Formula & Theory & Remark & E_segr vs the same defect in bulk WSi₂ (<0 = bound) [eV] \\
\hline
diffusion of the pair of substitutional Ru and a vacancy on Si sites along the (112)[1-10] symmetric tilt grain boundary in C11b WSi2 & RPBE & not checked against measurements & -2.39 \\